DFT results

Crystal  Space group  Functional  V/N [Å3/atom]
Ti2CsCP  P4mm  PBEsol  24